A C atom (bonded to 3 H and In; one of 3 alike) of intact adsorbed InMe3 on clean anatase TiO2(101) (coverage 0.86 per nm²) was studied in HSE06 ΔSCF on r²SCAN+rVV10 geometries (remark: not checked against measurements), where its chemical shift ΔEb of the C 1s core level relative to C with 3 H and one In as bonded neighbours in an isolated In(CH3)3 molecule equals -1.00 eV.

A C atom (bonded to 3 H and Si, and to Al of the surface) of intact adsorbed SiMe3(NMe2) on F-covered AlN(0001) (3 F per 4 topmost Al) (coverage 1.00 per nm²) was studied in r²SCAN ΔSCF on r²SCAN+rVV10 geometries (remark: not checked against measurements; the slab has an unscreened polarization field; a bond of the surface opens), where its C 1s core-level shift relative to C bonded to 3 H and one Si in gas-phase SiMe3(NMe2) equals 0.67 eV, its initial-state contribution to ΔEB(C 1s), referenced to the C site with one Si and 3 H neighbors in (CH3)3SiN(CH3)2(g) equals 2.15 eV and its final-state contribution to the C 1s core-level shift relative to C bonded to 3 H and Si in gas-phase SiMe3(NMe2) equals -1.48 eV.

A C atom (in C2H6Al; bonded to 3 H and Al; one of 2 alike) of the adsorbed product of the step O-H* + AlMe3 → O-AlMe2* + CH4 on α-quartz SiO2(0001) with 9.7 geminal silanols per nm² (coverage 0.70 per nm²) was studied in HSE06 ΔSCF on r²SCAN+rVV10 geometries (remark: not checked against measurements; the product may have lower forms), where its shift in C 1s binding energy from that of C bonded to 3 H and Al in gaseous trimethylaluminum (TMA) equals -0.84 eV.

A C atom (in a molecule with no bond to the surface; bonded to H, 2 C and Zr; one of 5 alike) of intact adsorbed ZrCp(NMe2)3 on β-Si3N4(0001) slab terminated by 6.0 NH2 and 6.0 NH per square nanometer of surface (coverage 0.67 per nm²) was studied in PBEsol ΔSCF on r²SCAN+rVV10 geometries (remark: not checked against measurements), where its C 1s BE shift referenced to C bonded to H, 2 C and Zr in gas-phase ZrCp(NMe2)3 equals -0.61 eV.

A C atom (bonded to H, 2 C and Mg; C-C 1.42 Å, C-Mg 2.31 Å; one of 5 alike) of intact adsorbed MgCp2 on fluorinated (-111) surface of monoclinic HfO2 with 18.3 F atoms per nm² (coverage 0.76 per nm²) was studied in PBEsol ΔSCF on r²SCAN+rVV10 geometries (remark: not checked against measurements; the surface is metastable, as it has a lower form; partly dissociated, with a bond stretched by over 18%; a bond of the surface opens), where its ΔBE(C 1s) vs. C bonded to H, 2 C and Mg in MgCp2(g) equals 0.57 eV.

Within r²SCAN ΔSCF on r²SCAN+rVV10 geometries, a C atom (bonded to H and 2 C; one of 3 alike) of intact adsorbed pyridine on Ir(111)-(2×2)-O (θ = 1/4, fcc sites) (coverage 0.98 per nm²) (remark: not checked against measurements; at best metastable, as a reacted form is lower) is found to have a core-level C 1s binding-energy shift (relative to C bonded to H and 2 C in gaseous pyridine, a mean over 3 such atoms, after adding the adsorbate-free surface's work function) of -0.44 eV, an initial-state part of the C 1s shift (relative to C bonded to H and 2 C in gaseous pyridine, a mean over 3 such atoms, after adding the adsorbate-free surface's work function) of 1.64 eV and a final-state (screening) part of the C 1s shift (relative to C bonded to H and 2 C in gaseous pyridine, a mean over 3 such atoms, after adding the adsorbate-free surface's work function) of -2.08 eV.

Within PBEsol ΔSCF on r²SCAN+rVV10 geometries, a C atom (in C13H17HfO; bonded to H, 2 C and Hf; one of 8 alike) of reacted Hf(MeCp)2Me(OMe) (split into C13H17ClHfO (with Cl from the slab, with no bond to the surface) and CH3 (on Si)) on Si(100)-(2×1) with the dangling bond of every dimer atom saturated by one Cl (coverage 0.42 per nm²) (remark: not checked against measurements; other products may be lower) is found to have a core-level C 1s binding-energy shift (relative to C bonded to H, 2 C and Hf in gaseous Hf(MeCp)2Me(OMe), a mean over 8 such atoms) of -0.48 eV.

A C atom (in C5H7O2; bonded to O and 2 C; one of 2 alike) of reacted acetylacetone (enol) (split into C5H7O2 (on Zr) and H (on O)) on hydroxylated monoclinic ZrO2(-111) surface (4.5 bridging OH/nm²) (coverage 0.75 per nm²) was studied in HSE06 ΔSCF on r²SCAN+rVV10 geometries (remark: not checked against measurements; other products may be lower; less sure, as electrons probably drifted into a level that the hole pulls down), where its core-level C 1s binding-energy shift relative to C bonded to O and 2 C in gaseous Hacac, C-O 1.25 Å, C-C 1.43 to 1.50 Å equals -1.09 eV.